| Formula | Case | Method | Remark | Core-level O 1s binding energy (from the vacuum level of the adsorbate-free surface, calibrated to one measured line) [eV] | Core-level O 1s binding-energy shift (relative to the substrate's own line) [eV] |
|---|---|---|---|---|---|
| clean m-HfO₂(1̄11) | surface O atom (bonded to 3 Hf, and to Ta of the adsorbate; 0.3 Å below the adsorbate-free surface's top heavy atom) beside the adsorbed product of the step Ta(NMe2)5 → Ta(NMe2)4* + NMe2*, adsorbed at a surface density of 0.76 × 10¹⁴ per cm² | HSE06 ΔSCF on r2SCAN+rVV10 geometries | its lab check passed, but had no case like this; the product may have lower forms | 535.70 | 0.21 |
| OH-terminated amorphous Al₂O₃ (7.2 OH nm⁻²) | surface O atom (bonded to H and 2 Al; donating an H bond to O; 2.5 Å below the adsorbate-free surface's top heavy atom) beside intact adsorbed Hf(OEt)4, adsorbed at a surface density of 0.45 × 10¹⁴ per cm² | PBEsol ΔSCF on r2SCAN+rVV10 geometries | its lab check passed, but had no case like this; one small patch, and a learned potential made the glass; the surface is metastable, as it has a lower form; a bond of the surface opens | 537.83 | 1.79 |
| OH-terminated amorphous SiO₂ (4.1 OH nm⁻²) | surface O atom (bonded to Si, and to Ru of the adsorbate; 0.5 Å below the adsorbate-free surface's top heavy atom; one of 2 alike) beside the adsorbed product of the step O-H* + O-Ru(C5H5)* → (O)2Ru* + CpH (earlier: RuCp2 binds at O-H and loses Cp as CpH), adsorbed at a surface density of 0.69 × 10¹⁴ per cm² | PBEsol ΔSCF on r2SCAN+rVV10 geometries | its lab check passed, but had no case like this; one small patch, and a learned potential made the glass; the surface is metastable, as it has a lower form; the product may have lower forms | 537.14 | -1.02 |